Relaxed structures from a DFT study of MoCl5 adsorbed on bare GaAs(110)

They can include metastable forms and reference structures, such as a clean host or a free molecule. Learned potentials proposed many of the starting structures, and made any amorphous part.

A slab (As30Cl5Ga30Mo, net moment 1 μB), relaxed in r2SCAN+rVV10 with the first 24 atoms held:
66
Lattice="11.9803 0 0 0 11.2952 0 0 0 29" pbc="T T F"
As 1.997 1.584 5
As 5.99 1.583 5.001
As 9.984 1.584 5
As 1.997 7.231 5
As 5.99 7.231 5
As 9.984 7.231 5
Ga 0 0.397 5.671
Ga 3.993 0.396 5.671
Ga 7.987 0.396 5.671
Ga 0 6.044 5.671
Ga 3.993 6.044 5.671
Ga 7.987 6.044 5.671
Ga 1.996 2.787 7.159
Ga 5.99 2.787 7.159
Ga 9.984 2.787 7.159
As 0 4.211 7.239
As 3.993 4.21 7.239
As 7.987 4.21 7.239
Ga 1.997 8.434 7.158
Ga 5.99 8.434 7.159
Ga 9.984 8.434 7.158
As 0 9.858 7.238
As 3.994 9.858 7.238
As 7.987 9.858 7.238
Ga 4.019 0.049 9.203
Ga 7.985 0.015 9.218
Ga 11.949 0.052 9.202
As 1.996 1.444 9.228
As 6.002 1.459 9.236
As 9.964 1.456 9.228
As 1.999 7.023 9.182
As 6.006 7.035 9.208
As 9.973 7.04 9.211
Ga 4.015 5.599 9.292
Ga 7.992 5.577 9.27
Ga 11.958 5.597 9.292
Ga 1.988 8.623 11.024
As 4.054 9.868 11.133
As 11.926 9.891 11.126
Ga 6.037 8.411 11.234
Ga 9.961 8.406 11.248
As 7.997 9.873 11.18
Ga 1.993 2.838 11.288
As 7.995 4.12 11.279
As 11.934 4.186 11.33
Ga 5.972 2.71 11.38
Ga 10.005 2.672 11.387
As 4.023 4.209 11.353
Ga 7.991 6.036 12.736
Ga 8.005 0.312 12.859
As 1.939 7.132 12.878
Ga 4.12 0.108 13
Ga 4.107 6.029 13.035
As 1.986 1.243 13.135
Ga 11.822 5.919 13.064
Ga 11.872 11.256 13.138
As 6.092 7.329 13.412
As 9.893 7.312 13.418
As 6.014 1.493 13.555
As 10 1.464 13.558
Cl 0.229 9.69 14.875
Cl 3.707 9.57 14.966
Cl 0.454 5.762 15.326
Mo 2.067 7.918 15.292
Cl 3.715 6.176 15.577
Cl 1.296 7.975 17.437

A slab (As30Cl5Ga30Mo, net moment 1 μB), relaxed in r2SCAN+rVV10 with the first 24 atoms held:
66
Lattice="11.9803 0 0 0 11.2952 0 0 0 29" pbc="T T F"
As 1.997 1.584 5
As 5.99 1.583 5.001
As 9.984 1.584 5
As 1.997 7.231 5
As 5.99 7.231 5
As 9.984 7.231 5
Ga 0 0.397 5.671
Ga 3.993 0.396 5.671
Ga 7.987 0.396 5.671
Ga 0 6.044 5.671
Ga 3.993 6.044 5.671
Ga 7.987 6.044 5.671
Ga 1.996 2.787 7.159
Ga 5.99 2.787 7.159
Ga 9.984 2.787 7.159
As 0 4.211 7.239
As 3.993 4.21 7.239
As 7.987 4.21 7.239
Ga 1.997 8.434 7.158
Ga 5.99 8.434 7.159
Ga 9.984 8.434 7.158
As 0 9.858 7.238
As 3.994 9.858 7.238
As 7.987 9.858 7.238
As 2.016 1.395 9.215
As 5.982 1.409 9.221
As 9.986 1.357 9.17
Ga 0.005 5.694 9.207
Ga 3.986 5.654 9.231
Ga 7.973 5.685 9.218
As 1.999 7.109 9.241
As 5.971 7.087 9.221
As 9.982 7.113 9.259
Ga 4.006 11.242 9.261
Ga 0.033 11.252 9.283
Ga 7.951 11.256 9.258
Ga 9.983 3.045 10.893
Ga 2.023 2.807 11.211
As 4.017 4.225 11.211
As 0.054 4.265 11.18
As 7.947 4.269 11.193
As 7.982 9.802 11.229
Ga 5.998 2.768 11.264
As 4.005 9.806 11.269
As 11.951 9.851 11.33
Ga 6.013 8.324 11.362
Ga 9.974 8.338 11.444
Ga 1.985 8.39 11.374
Ga 3.997 0.415 12.752
Cl 9.869 1.499 12.785
Ga 4.035 6.019 12.847
Ga 0.322 0.184 13.101
Ga 0.022 5.841 13.061
Ga 8.087 5.788 13.108
Ga 7.443 11.169 13.125
As 2.088 1.737 13.42
As 5.919 1.665 13.461
As 6.056 7.133 13.524
As 2.022 7.178 13.501
As 10.028 7.165 13.578
As 11.868 3.865 14.763
Cl 8.306 3.978 14.811
Cl 8.136 10.361 14.999
Mo 10.176 2.442 15.082
Cl 11.398 0.21 15.226
Cl 9.795 2.297 17.322
